Relaxed structures from a DFT study of interstitial O at the perfect basal screw dislocation in AlN (P63mc)

They can include metastable forms and reference structures, such as a clean host or a free molecule. Learned potentials proposed many of the starting structures, and made any amorphous part.

The defect in the dipole's cell (Al288N288O, charge +1, net moment 1 μB), relaxed in r2SCAN:
577
Lattice="16.2484 -14.9327 1.5532 16.1962 14.9327 -1.5536 0 0 12.4276" pbc="T T T"
Al 20.938 7.753 -0.576
Al 10.135 7.749 -0.546
N 20.945 9.646 -0.519
N 20.975 4.642 -0.428
Al 11.942 5.274 -0.369
N 11.932 7.17 -0.415
N 17.326 7.168 -0.407
Al 15.531 7.762 -0.369
N 15.536 9.656 -0.362
Al 11.935 10.236 -0.414
Al 17.331 10.245 -0.384
N 15.533 4.682 -0.282
Al 17.32 5.276 -0.322
N 17.326 12.141 -0.312
Al 15.534 12.733 -0.27
N 11.924 2.187 -0.151
N 17.295 2.184 -0.115
Al 15.511 2.785 -0.125
Al 20.847 2.751 -0.066
N 25.524 2.151 0.043
Al 23.824 2.798 -0.046
Al 29.071 2.782 0.091
N 15.554 -0.303 0.153
Al 11.954 0.286 0.165
Al 17.336 0.29 0.164
N 3.775 2.198 0.18
N 11.961 -2.796 0.35
Al 15.553 -2.2 0.299
N 10.195 -0.308 0.342
N 17.35 -2.786 0.364
N 20.953 -0.325 0.387
Al 25.484 5.287 0.397
Al 10.173 -2.192 0.474
Al 20.943 -2.222 0.545
Al 7.443 2.791 0.535
N 10.165 -5.267 0.552
N 20.97 -5.249 0.557
N 23.712 4.607 0.564
N 7.439 4.686 0.616
Al 23.653 7.761 0.709
Al 6.538 -4.677 0.845
Al 22.766 -4.678 0.787
N 6.524 -2.782 0.908
N 22.753 -2.76 0.882
Al 22.723 0.122 0.921
N 26.387 -5.286 1.013
N 22.472 2.068 0.957
Al 9.226 5.264 0.985
N 9.217 7.163 0.99
N 20.017 7.17 0.998
Al 4.734 -2.204 1.132
Al 26.389 -2.211 1.144
Al 19.996 5.29 1.101
Al 12.836 7.76 1.143
Al 18.222 7.764 1.135
N 12.839 9.655 1.141
Al 20.029 10.241 1.058
N 28.179 -2.799 1.23
N 9.177 2.185 1.248
N 12.843 4.682 1.21
N 18.208 4.693 1.246
N 14.631 7.173 1.189
N 18.233 9.656 1.158
Al 14.633 10.246 1.194
Al 18.23 12.732 1.247
N 4.721 -0.309 1.349
N 26.381 -0.311 1.29
Al 6.48 0.324 1.279
Al 14.631 5.278 1.257
N 14.63 12.143 1.27
N 31.778 -0.302 1.421
Al 1.122 0.297 1.441
Al 28.171 0.285 1.398
N 19.833 2.169 1.445
Al 12.828 2.788 1.389
Al 18.109 2.798 1.44
N 14.613 2.191 1.452
N 14.66 -12.744 1.626
N 28.143 2.188 1.621
Al 18.246 -12.135 1.682
N 12.866 -0.304 1.736
Al 14.642 0.29 1.683
Al 26.356 2.795 1.675
N 12.875 -10.252 1.817
N 18.26 -10.234 1.834
Al 14.668 -9.655 1.805
N 18.222 -0.315 1.77
Al 4.684 2.809 1.779
Al 20.049 -9.635 1.948
N 14.657 -7.759 1.894
Al 12.865 -7.167 1.928
Al 14.657 -4.685 1.918
N 14.655 -2.791 1.862
Al 12.862 -2.199 1.881
Al 18.238 -2.207 1.926
Al 9.22 0.271 1.889
Al 19.986 0.296 1.86
N 6.434 2.172 1.947
N 26.375 4.684 1.919
N 9.251 -7.756 2.046
Al 18.254 -7.159 1.955
N 12.863 -5.276 1.963
N 18.259 -5.261 1.969
N 20.05 -7.739 2.069
Al 9.251 -4.674 2.122
Al 20.052 -4.674 2.099
N 9.238 -2.777 2.065
N 20.04 -2.772 2.1
Al 22.726 5.235 2.222
Al 6.506 5.271 2.161
Al 23.673 -7.173 2.316
N 23.678 -5.268 2.347
N 22.427 2.398 2.293
N 22.732 7.14 2.261
N 7.458 -5.277 2.364
Al 7.454 -2.19 2.453
Al 23.682 -2.177 2.487
Al 20.938 7.749 2.532
Al 25.475 -4.693 2.554
N 23.656 -0.246 2.569
N 10.154 4.678 2.581
Al 10.134 7.751 2.558
N 20.944 9.645 2.588
N 3.824 -2.797 2.684
N 25.464 -2.789 2.664
N 7.501 -0.301 2.681
N 20.909 4.717 2.656
Al 11.941 5.276 2.739
N 11.931 7.172 2.691
N 17.323 7.181 2.705
Al 15.527 7.767 2.74
N 15.534 9.66 2.744
Al 11.934 10.239 2.69
Al 17.329 10.25 2.723
Al 29.086 -2.203 2.801
Al 25.449 0.296 2.847
Al 10.148 2.791 2.793
N 15.524 4.688 2.829
Al 17.31 5.292 2.796
N 17.326 12.144 2.794
Al 15.534 12.734 2.834
N 29.082 -0.304 2.933
Al 20.697 2.847 2.921
N 2.029 -0.302 2.966
Al 3.809 0.308 2.954
Al 30.873 0.291 2.989
N 11.922 2.187 2.959
N 17.252 2.192 3.029
Al 15.482 2.791 3.001
N 17.347 -12.737 3.208
Al 15.561 -12.145 3.198
N 25.417 2.2 3.214
Al 29.063 2.786 3.189
N 15.566 -10.246 3.346
N 15.536 -0.305 3.266
Al 11.952 0.286 3.273
Al 17.31 0.295 3.279
N 3.776 2.198 3.286
Al 11.975 -9.653 3.39
Al 17.357 -9.646 3.394
Al 15.545 -2.201 3.409
N 10.193 -0.308 3.449
N 20.959 -10.225 3.5
N 11.956 -7.757 3.48
N 17.352 -7.749 3.494
Al 15.556 -7.167 3.455
N 15.556 -5.273 3.475
Al 11.961 -4.684 3.522
Al 17.348 -4.683 3.513
N 11.961 -2.795 3.456
N 17.339 -2.789 3.479
N 20.981 -0.267 3.513
Al 25.481 5.307 3.513
Al 10.166 -7.154 3.593
Al 20.963 -7.158 3.647
Al 10.172 -2.193 3.581
Al 7.443 2.791 3.643
Al 23.704 2.874 3.593
N 10.164 -5.264 3.656
N 20.972 -5.254 3.665
Al 20.962 -2.18 3.662
N 7.44 4.685 3.723
N 23.688 4.729 3.742
N 22.753 -7.761 3.836
Al 23.65 7.757 3.811
Al 22.766 -4.673 3.89
Al 6.537 -4.677 3.951
N 6.524 -2.782 4.014
N 22.753 -2.764 3.992
N 26.387 -5.283 4.112
Al 9.226 5.264 4.091
N 9.218 7.163 4.096
N 20.019 7.185 4.118
Al 4.734 -2.204 4.238
Al 26.39 -2.201 4.246
Al 22.717 0.303 4.193
Al 20.001 5.308 4.227
Al 18.222 7.772 4.247
N 12.841 9.654 4.245
Al 20.029 10.244 4.165
N 28.18 -2.795 4.333
N 12.842 4.683 4.319
N 14.631 7.176 4.299
Al 12.836 7.76 4.25
N 18.232 9.662 4.266
Al 14.635 10.246 4.301
N 26.386 -0.301 4.379
Al 6.48 0.324 4.386
N 9.177 2.185 4.356
N 18.217 4.698 4.354
Al 14.629 5.282 4.37
N 14.635 12.142 4.375
Al 18.23 12.732 4.355
N 4.721 -0.309 4.455
N 31.78 -0.3 4.522
Al 1.124 0.297 4.545
Al 28.177 0.284 4.498
N 19.891 2.184 4.507
Al 12.821 2.789 4.503
N 14.601 2.191 4.574
Al 18.139 2.802 4.554
N 14.654 -12.742 4.727
N 28.159 2.186 4.723
Al 18.247 -12.134 4.787
N 12.86 -0.305 4.846
Al 14.634 0.29 4.796
Al 26.386 2.795 4.785
N 12.872 -10.25 4.922
N 18.26 -10.234 4.94
Al 14.666 -9.654 4.911
N 18.224 -0.308 4.873
Al 4.684 2.808 4.886
N 14.656 -7.758 5.001
Al 12.863 -7.166 5.034
Al 14.655 -4.685 5.026
N 14.651 -2.792 4.973
Al 12.859 -2.199 4.989
Al 18.241 -2.205 5.031
Al 9.22 0.27 4.997
Al 19.983 0.309 4.962
N 22.678 2.202 5.035
N 26.382 4.686 5.025
Al 20.05 -9.637 5.054
Al 18.255 -7.158 5.062
N 12.861 -5.275 5.07
N 18.26 -5.261 5.076
N 6.434 2.172 5.054
N 9.256 -7.739 5.154
N 20.049 -7.741 5.175
Al 9.25 -4.676 5.228
Al 20.054 -4.67 5.201
N 9.238 -2.777 5.173
N 20.042 -2.767 5.201
Al 6.505 5.27 5.268
Al 23.674 -7.175 5.42
N 23.682 -5.271 5.449
Al 22.735 5.294 5.353
N 22.73 7.18 5.385
N 7.457 -5.277 5.468
Al 7.454 -2.191 5.56
Al 23.699 -2.203 5.589
Al 20.937 7.767 5.648
Al 25.483 -4.701 5.658
N 23.72 -0.314 5.708
N 10.155 4.678 5.689
N 20.961 4.685 5.748
Al 10.137 7.746 5.665
N 20.942 9.657 5.699
N 3.824 -2.794 5.79
N 25.484 -2.805 5.767
N 7.5 -0.302 5.788
Al 11.942 5.275 5.849
N 11.934 7.17 5.799
N 17.326 7.178 5.814
Al 15.53 7.766 5.849
Al 11.94 10.234 5.797
Al 17.331 10.248 5.834
Al 29.091 -2.205 5.905
Al 10.147 2.79 5.903
Al 20.963 2.78 5.884
N 15.532 4.686 5.937
Al 17.318 5.289 5.907
N 15.536 9.659 5.852
N 17.328 12.143 5.903
Al 15.536 12.732 5.942
N 29.094 -0.307 6.032
Al 25.485 0.278 5.956
N 2.028 -0.302 6.072
Al 3.809 0.307 6.061
Al 30.882 0.29 6.092
N 11.921 2.188 6.072
N 17.275 2.189 6.132
Al 15.499 2.789 6.108
N 17.349 -12.738 6.312
Al 15.564 -12.144 6.298
N 25.463 2.185 6.313
Al 29.084 2.788 6.288
N 15.567 -10.245 6.45
N 15.541 -0.305 6.373
Al 11.951 0.286 6.383
Al 17.316 0.294 6.387
N 3.776 2.197 6.393
Al 11.978 -9.648 6.497
Al 17.357 -9.645 6.499
Al 15.548 -2.201 6.515
Al 23.7 2.813 6.527
N 20.959 -10.226 6.607
N 11.957 -7.753 6.588
N 17.353 -7.749 6.6
Al 15.557 -7.166 6.561
N 15.557 -5.272 6.581
Al 11.961 -4.683 6.63
Al 17.35 -4.681 6.619
N 11.96 -2.794 6.565
N 17.342 -2.787 6.585
N 10.192 -0.308 6.558
N 21.012 -0.282 6.596
Al 25.481 5.299 6.617
Al 10.167 -7.15 6.703
Al 10.172 -2.193 6.688
Al 7.442 2.791 6.75
Al 20.962 -7.16 6.751
N 10.164 -5.261 6.766
N 20.971 -5.257 6.768
Al 20.975 -2.192 6.759
N 7.439 4.685 6.83
N 23.699 4.687 6.832
N 22.754 -7.762 6.942
Al 23.656 7.771 6.925
Al 22.768 -4.687 6.994
Al 6.538 -4.678 7.058
N 6.524 -2.782 7.121
N 22.76 -2.785 7.096
N 26.393 -5.29 7.219
Al 9.226 5.262 7.199
N 9.22 7.161 7.203
N 20.029 7.158 7.221
Al 4.734 -2.206 7.346
Al 26.406 -2.217 7.348
Al 22.759 0.272 7.265
Al 20.028 5.264 7.312
Al 20.029 10.245 7.276
N 28.194 -2.803 7.439
N 12.848 4.681 7.427
N 14.635 7.171 7.407
Al 12.839 7.757 7.359
Al 18.233 7.759 7.355
N 12.843 9.65 7.355
N 18.236 9.653 7.374
Al 14.637 10.244 7.41
N 26.425 -0.32 7.48
Al 6.479 0.323 7.494
N 9.174 2.185 7.464
N 19.965 2.172 7.545
N 18.237 4.688 7.457
Al 14.638 5.276 7.479
N 14.638 12.139 7.484
Al 18.23 12.733 7.464
N 4.721 -0.31 7.563
N 31.782 -0.302 7.63
Al 28.203 0.281 7.6
Al 12.833 2.787 7.612
Al 18.205 2.791 7.632
Al 1.125 0.297 7.653
N 14.62 2.19 7.684
N 14.669 -12.743 7.83
N 28.195 2.183 7.819
Al 18.247 -12.135 7.893
Al 14.641 0.291 7.904
Al 26.43 2.795 7.857
N 12.878 -10.248 8.025
N 18.26 -10.235 8.046
Al 14.671 -9.652 8.016
N 12.866 -0.304 7.954
N 18.248 -0.309 7.972
Al 20.014 0.306 8.038
N 22.706 2.18 8.019
Al 4.683 2.808 7.994
N 14.658 -7.757 8.108
Al 12.865 -7.164 8.141
Al 14.656 -4.684 8.133
N 14.654 -2.79 8.08
Al 12.861 -2.198 8.096
Al 18.251 -2.205 8.133
Al 9.219 0.27 8.105
N 26.392 4.685 8.126
Al 20.05 -9.638 8.161
Al 18.256 -7.159 8.168
N 12.863 -5.274 8.177
N 18.262 -5.26 8.182
N 6.433 2.171 8.161
N 9.255 -7.744 8.262
N 20.05 -7.743 8.281
Al 9.252 -4.672 8.338
Al 20.057 -4.673 8.305
N 9.239 -2.775 8.281
N 20.051 -2.768 8.301
Al 6.506 5.27 8.376
Al 22.751 5.275 8.444
Al 23.675 -7.18 8.527
N 22.741 7.162 8.492
N 7.459 -5.269 8.581
N 23.687 -5.277 8.556
Al 7.454 -2.192 8.668
Al 23.714 -2.227 8.678
Al 25.488 -4.711 8.764
N 23.763 -0.336 8.778
N 10.155 4.678 8.796
Al 10.137 7.744 8.773
Al 20.941 7.748 8.752
N 20.944 9.644 8.805
N 3.824 -2.794 8.901
N 25.497 -2.816 8.871
N 7.5 -0.302 8.896
Al 20.995 2.77 8.949
N 20.981 4.665 8.856
N 11.934 7.168 8.906
N 17.332 7.167 8.921
Al 11.941 10.231 8.905
Al 17.333 10.244 8.941
Al 29.095 -2.209 9.014
Al 25.53 0.26 9.041
Al 10.148 2.79 9.008
N 15.547 4.68 9.045
Al 11.943 5.273 8.954
Al 17.337 5.274 9.011
Al 15.536 7.76 8.956
N 15.538 9.655 8.96
N 17.327 12.14 9.011
N 29.098 -0.31 9.145
Al 15.535 12.731 9.052
N 2.027 -0.301 9.182
Al 3.808 0.308 9.168
Al 30.885 0.289 9.202
N 11.922 2.187 9.174
N 17.336 2.187 9.232
Al 15.537 2.783 9.212
N 17.352 -12.738 9.419
Al 15.569 -12.145 9.406
N 25.546 2.164 9.372
Al 23.815 2.798 9.423
Al 29.093 2.785 9.396
N 15.558 -0.301 9.477
Al 11.953 0.287 9.489
Al 17.339 0.292 9.487
N 3.775 2.198 9.501
N 15.569 -10.245 9.557
Al 11.986 -9.647 9.602
Al 17.359 -9.646 9.606
Al 15.554 -2.199 9.62
N 20.958 -10.225 9.714
N 11.961 -7.753 9.695
N 17.354 -7.75 9.707
Al 15.559 -7.166 9.668
N 15.559 -5.271 9.688
Al 11.962 -4.684 9.738
Al 17.352 -4.681 9.725
N 11.961 -2.795 9.672
N 17.348 -2.785 9.688
N 10.194 -0.307 9.665
N 21.042 -0.28 9.696
Al 25.49 5.289 9.723
Al 10.169 -7.155 9.81
Al 10.173 -2.192 9.796
Al 20.962 -7.163 9.857
N 10.165 -5.265 9.874
N 20.973 -5.261 9.872
Al 20.981 -2.2 9.859
Al 7.442 2.791 9.857
N 23.706 4.631 9.925
N 7.439 4.686 9.937
Al 23.658 7.768 10.031
N 22.755 -7.761 10.05
Al 22.769 -4.694 10.097
Al 6.537 -4.677 10.167
N 6.523 -2.782 10.23
N 22.765 -2.791 10.189
N 26.393 -5.292 10.329
Al 22.818 0.217 10.294
Al 9.226 5.264 10.306
N 20.034 7.138 10.328
N 9.218 7.164 10.311
Al 20.041 5.236 10.428
Al 20.03 10.243 10.38
N 28.193 -2.805 10.547
Al 4.734 -2.203 10.454
Al 26.405 -2.224 10.457
N 12.847 4.681 10.531
N 14.633 7.17 10.51
Al 12.838 7.757 10.465
Al 18.238 7.751 10.459
N 18.239 9.647 10.48
N 12.84 9.651 10.464
Al 14.635 10.244 10.516
N 26.419 -0.326 10.595
Al 6.48 0.324 10.601
N 9.175 2.185 10.57
N 18.251 4.671 10.57
Al 14.636 5.275 10.578
N 14.632 12.14 10.593
Al 18.23 12.733 10.57
N 4.721 -0.308 10.671
N 31.779 -0.302 10.743
Al 28.202 0.276 10.712
N 20.087 2.177 10.737
Al 12.834 2.786 10.71
Al 1.123 0.297 10.763
O 23.026 2.049 10.832
N 14.619 2.187 10.772
Al 18.257 2.773 10.752
N 14.676 -12.745 10.939
N 28.202 2.177 10.929
Al 18.246 -12.135 11.002
Al 14.646 0.289 11.005
Al 26.443 2.781 10.958
N 12.881 -10.25 11.133
Al 14.673 -9.653 11.124
N 12.869 -0.305 11.058
N 18.263 -0.302 11.075
Al 4.683 2.809 11.101
N 18.26 -10.234 11.154
N 14.659 -7.758 11.215
Al 12.867 -7.165 11.248
Al 14.658 -4.684 11.239
N 14.656 -2.79 11.184
Al 12.863 -2.199 11.202
Al 18.254 -2.204 11.237
Al 9.22 0.271 11.211
Al 20.042 0.291 11.154
N 26.395 4.672 11.232
Al 20.05 -9.636 11.269
Al 18.255 -7.161 11.275
N 12.865 -5.275 11.284
N 18.26 -5.264 11.288
N 6.433 2.172 11.268
N 9.255 -7.755 11.37
N 20.051 -7.74 11.389
Al 9.253 -4.673 11.444
Al 20.055 -4.681 11.407
N 9.239 -2.776 11.388
N 20.049 -2.781 11.396
Al 6.505 5.272 11.483
Al 22.737 5.273 11.55
Al 23.674 -7.175 11.637
N 22.736 7.155 11.591
N 7.46 -5.273 11.687
N 23.681 -5.268 11.669
Al 7.455 -2.191 11.775
Al 23.703 -2.247 11.778
Al 25.487 -4.71 11.874
N 23.729 -0.359 11.86
N 10.155 4.678 11.902
N 3.824 -2.795 12.006
N 25.49 -2.814 11.98
N 7.501 -0.301 12.002
Al 29.088 -2.208 12.125
Al 25.502 0.249 12.15
Al 10.149 2.791 12.113
N 2.027 -0.302 12.289
N 29.084 -0.309 12.263
Al 3.808 0.308 12.276
Al 30.875 0.289 12.314
N 17.349 -12.738 12.53
Al 15.563 -12.146 12.519
N 15.567 -10.247 12.667
Al 11.987 -9.651 12.71
Al 17.357 -9.646 12.715
N 20.958 -10.225 12.822
N 11.96 -7.757 12.801
N 17.353 -7.75 12.815
Al 15.558 -7.166 12.775
N 15.559 -5.272 12.795
Al 11.962 -4.685 12.844
Al 17.352 -4.682 12.831
Al 10.168 -7.158 12.916
Al 20.962 -7.157 12.967
N 22.753 -7.759 13.158
